DFT results

* Rh(cyclo[CH2CH2CHCHCH2CHCHCH])Cp adsorbed on Rh(211): RPBE//rev-vdW-DF2 (remark: the same calculation in rev-vdW-DF2 missed its lab check; some starts fell apart, so it may be short-lived) formation energy relative to Rh(s), CH₄(g) and H₂(g) 15.03 eV
* Ta((CH3)3CN)(HN(CH3)2)(N(CH3)2)2(NH2) adsorbed on N-terminated ε-TaN(10-11): RPBE//rev-vdW-DF2 (remark: the same calculation in rev-vdW-DF2 missed its lab check) E_f (vs. Ta(s), CH₄(g), NH₃(g), H₂(g)) 8.88 eV
* adsorbed H atom on O-precovered Ru(0001), O precoverage 9.8 × 10¹⁴ cm⁻², surface cell area 1.02 nm²: rev-vdW-DF2 (remark: this method missed its lab check on clean surfaces) ΔEf (vs. H₂(g)) -0.20 eV, change in adsorbate binding energy from the clean surface (positive = weakened, negative = strengthened) 0.42 eV
* Mo((CH3)3CN)2(CH3NCH2)(N(CH3)2) adsorbed on Mo/N-terminated β-Mo2N(001): optB88-vdW//rev-vdW-DF2 (remark: the same calculation in rev-vdW-DF2 missed its lab check; the program warned about an electronic state) E_f (vs. Mo(s), CH₄(g), NH₃(g), H₂(g)) 4.93 eV